DFT results

According to detailed balance with unit sticking on r2SCAN+rVV10//rev-vdW-DF2, CH3CH(CH3)OH adsorbed on the (110) facet of Al3Ti with Al as the terminating layer (remark: the same calculation in rev-vdW-DF2 missed its lab check on binding energies) has a log10 of the rate constant for desorption in s⁻¹ at 200 °C of 7.4, a log10 of the rate constant for desorption in s⁻¹ at 300 °C of 8.9 and a log10 of the rate constant for desorption in s⁻¹ at 400 °C of 9.9.